First-principles data

At the r²SCAN level, cubic TiNbVMo (F-43m) shows an interband ε2 (3 eV) of 20 and an interband ε2 (5 eV) of 13. According to r²SCAN, tetragonal Ca2Ag6P5 (I4/mmm) has an interband ε2 (0.5 eV) of 12, an interband ε2 (0.75 eV) of 8.1, an interband ε2 (1 eV) of 11, an interband ε2 (1.25 eV) of 14, an interband ε2 (1.5 eV) of 12 and an interband ε2 (2 eV) of 9.1. At the r2SCAN+rVV10 level, La6GeAs3S2 (C2/m) shows an interband ε2 (0.5 eV) of 8.6, an interband ε2 (0.75 eV) of 6.6, an interband ε2 (1 eV) of 8.6, an interband ε2 (1.25 eV) of 7.9, an interband ε2 (1.5 eV) of 6.3 and an interband ε2 (2 eV) of 5.7. According to r²SCAN, Sr2RhCu3As4 (P-4m2) has an interband ε2 (0.5 eV) of 94, an interband ε2 (0.75 eV) of 52, an interband ε2 (1 eV) of 29, an interband ε2 (1.25 eV) of 15, an interband ε2 (1.5 eV) of 9.7 and an interband ε2 (2 eV) of 8.4.